Computed values

[transition-state theory on HSE06-D3(BJ)//r²SCAN+rVV10] Ge(100)-(2×1):H with one H per dimer atom, etch step (*Ge)2(*GeH)GeH + HF(g) → (*Ge)2GeHF + *GeH2 (HF breaking the Ge-Ge dimer bond), 1.28 nm² cell (remark: r2SCAN+rVV10 missed its lab check on barriers): log₁₀ of the barrier-crossing rate (s⁻¹ per free site) from the gas phase at 25 °C and 1 Torr = -18.3, log₁₀ of the barrier-crossing rate (s⁻¹ per free site) from the gas phase at 250 °C and 1 Torr = -9.0, log₁₀ of the barrier-crossing rate (s⁻¹ per free site) from the gas phase at 600 °C and 1 Torr = -3.9, log base 10 of the per-second reaction rate constant of the adsorbed species at 25 °C = -11.8
[transition-state theory on HSE06-D3(BJ)//r²SCAN+rVV10] hydroxylated α-cristobalite SiO2(101) with 4.9 single silanols per nm², reaction O-Hf(C5H5)(NMe2)(OH)* + H2O → O-Hf(C5H5)(OH)2* + HNMe2 (co-reactant's ligand exchange; following O-H* + HfCp(NMe2)3 → O-Hf(C5H5)(NMe2)2* + HNMe2 and then O-Hf(C5H5)(NMe2)2* + H2O → O-Hf(C5H5)(NMe2)(OH)* + HNMe2; the grafted Hf is bonded to one O of the surface), 1.63 nm² cell (remark: r2SCAN+rVV10 missed its lab check on barriers): log10 r (r in s⁻¹ per free site), from the gas phase at 1 Torr and 100 °C = 4.7, log10 r (r in s⁻¹ per free site), from the gas phase at 1 Torr and 200 °C = 3.8, log10 r (r in s⁻¹ per free site), from the gas phase at 1 Torr and 300 °C = 3.2, log10 r (r in s⁻¹ per free site), from the gas phase at 1 Torr and 400 °C = 2.8, log10[k(100 °C)/s⁻¹], starting from the adsorbed state = 7.3, log10[k(200 °C)/s⁻¹], starting from the adsorbed state = 8.1
[transition-state theory on RPBE//r²SCAN+rVV10] fluorinated m-HfO2(-111) with 18.3 F/nm², ligand transfer F* + GeCl4 → Cl* + GeFCl3, which hands Cl to a top Hf atom (originally bonded to 5 F and 3 O), 1.31 nm² cell (remark: r2SCAN+rVV10 missed its lab check on barriers; the products lie above the transition state; the starting site has a lower form; the surface is metastable, as it has a lower form): log10 r (r in s⁻¹ per free site) from the gas phase at 1 Torr, 150 °C = -23.6, log10 r (r in s⁻¹ per free site) from the gas phase at 1 Torr, 250 °C = -19.0, log10 r (r in s⁻¹ per free site) from the gas phase at 1 Torr, 350 °C = -15.8
[transition-state theory on r²SCAN+rVV10] Si0.5Ge0.5(100)-(2×1) with its dimer atoms each bearing one F, etch step (*Si)2(*SiF)GeF + HF(g) → (*Si)2GeF2 + *SiHF (HF breaking the Ge-Si dimer bond), at a site where one Ge atom starts bonded to F at 1.74, Si at 2.40, Si at 2.41, Si at 2.46 Å, 1.22 nm² cell (remark: this method missed its lab check on barriers; one random arrangement of the alloy): log10 r (r in s⁻¹ per free site) from the gas phase at 1 Torr, 25 °C = -15.4, log10 r (r in s⁻¹ per free site) from the gas phase at 1 Torr, 250 °C = -7.4, log10 r (r in s⁻¹ per free site) from the gas phase at 1 Torr, 600 °C = -3.1, log10 of the kinetic constant in s⁻¹ for the adsorbed molecule passing over the barrier at 25 °C = -12.4, log10 of the kinetic constant in s⁻¹ for the adsorbed molecule passing over the barrier at 250 °C = -1.5, log10 of the kinetic constant in s⁻¹ for the adsorbed molecule passing over the barrier at 600 °C = 4.3
[transition-state theory on rev-vdW-DF2//r²SCAN+rVV10] bare Ag(111) facet, reaction MoO2Cl2 → MoO2Cl* + Cl* (dissociative adsorption), 1.15 nm² cell (remark: r2SCAN+rVV10 missed its lab check on barriers; the saddle may be that of another motion): log10 r (r in s⁻¹ per free site), from the gas phase at 1 Torr and 300 °C = 4.1, log10 r (r in s⁻¹ per free site), from the gas phase at 1 Torr and 400 °C = 3.7, log10(k/s⁻¹) from the start of the reaction path at 100 °C = 11.1, log10(k/s⁻¹) from the start of the reaction path at 200 °C = 11.3, log10(k/s⁻¹) from the start of the reaction path at 300 °C = 11.5, log10(k/s⁻¹) from the start of the reaction path at 400 °C = 11.6
[transition-state theory on HSE06-D3(BJ)//r²SCAN+rVV10] otherwise H-terminated 4H-SiC(0001) with bilayer steps, reaction SiCl3CH3(g) → SiCl2CH3* + Cl* (dissociative adsorption; SiCl2CH3 goes to the C atom and Cl to the Si atom) at an atom of a step's edge and a top atom bonded to it (bare C and bare Si), 2.62 nm² cell (remark: r2SCAN+rVV10 missed its lab check on barriers): log10 r (r in s⁻¹ per free site), from the gas phase at 1 Torr and 1100 °C = 2.3, log10 r (r in s⁻¹ per free site), from the gas phase at 1 Torr and 1350 °C = 2.1, log10 r (r in s⁻¹ per free site), from the gas phase at 1 Torr and 1600 °C = 2.0, log10[k(1100 °C)/s⁻¹], starting from the adsorbed state = 10.8, log10[k(1350 °C)/s⁻¹], starting from the adsorbed state = 10.9, log10[k(1600 °C)/s⁻¹], starting from the adsorbed state = 11.1
[transition-state theory on ωB97M-V//r²SCAN+rVV10] Cl-covered Si(001)-2×1, strained by −1.5% in its plane, reaction SiCl2(g) + Cl* → SiCl3* (insertion in a surface bond) at a surface Si atom, 2.29 nm² cell (remark: not checked against measurements): log10 r (r in s⁻¹ per free site), from the gas phase at 1 Torr and 400 °C = -1.5, log10 r (r in s⁻¹ per free site), from the gas phase at 1 Torr and 600 °C = -0.8, log10 r (r in s⁻¹ per free site), from the gas phase at 1 Torr and 800 °C = -0.4, log10 r (r in s⁻¹ per free site), from the gas phase at 1 Torr and 1000 °C = -0.1, log10[k(400 °C)/s⁻¹], starting from the adsorbed state = 7.1, log10[k(600 °C)/s⁻¹], starting from the adsorbed state = 8.1
[transition-state theory on r²SCAN+rVV10] (0001)-oriented β-Si3N4 covered by OH and NH species at respective areal densities of 6.0 and 6.0 per nm², etch step (*N)2(*NH)Si(OH) + H2O(g) → (*N)(*NH)Si(OH)2 + *NH (H2O breaking the Si-N back bond (to *N)), 1.50 nm² cell (remark: this method missed its lab check on barriers; the surface is metastable, as it has a lower form): log₁₀ of the barrier-crossing rate (s⁻¹ per free site) from the gas phase at 25 °C and 1 Torr = -20.9, log₁₀ of the barrier-crossing rate (s⁻¹ per free site) from the gas phase at 250 °C and 1 Torr = -11.3, log₁₀ of the barrier-crossing rate (s⁻¹ per free site) from the gas phase at 600 °C and 1 Torr = -6.0, log base 10 of the per-second reaction rate constant of the adsorbed species at 25 °C = -20.0, log base 10 of the per-second reaction rate constant of the adsorbed species at 250 °C = -6.2, log base 10 of the per-second reaction rate constant of the adsorbed species at 600 °C = 1.1
[transition-state theory on ωB97M-V//r²SCAN+rVV10 with a CCSD(T) cluster correction] Cl-passivated Ge(001)-(2×1), reaction H2(g) + Cl* → H* + HCl(g) (exchange with a surface group; the two bonds swap partners) at a surface Sn atom next to Ge, 2.56 nm² cell (remark: not checked against measurements): log10 r (r in s⁻¹ per free site), from the gas phase at 1 Torr and 300 °C = -12.9, log10 r (r in s⁻¹ per free site), from the gas phase at 1 Torr and 400 °C = -10.4, log10 r (r in s⁻¹ per free site), from the gas phase at 1 Torr and 500 °C = -8.5